Computed values

[HSE06 ΔSCF on r²SCAN+rVV10 geometries] bare Si(100) slab with p(2×2) dimer buckling, surface Si atom (bonded to 3 Si, and to N of the adsorbate; 0.4 Å below the adsorbate-free surface's top heavy atom) beside reacted SiH3(NiPr2) (split into C6H16NSi (on Si) and H (on Si)), θ = 0.85 nm⁻² (remark: its lab check passed, but had no case like this; other products may be lower): BE(Si 2p3/2) relative to E_vac of the surface prior to adsorption (single-line experimental calibration) = 105.42 eV, Si 2p3/2 binding energy shift relative to the substrate peak = 1.12 eV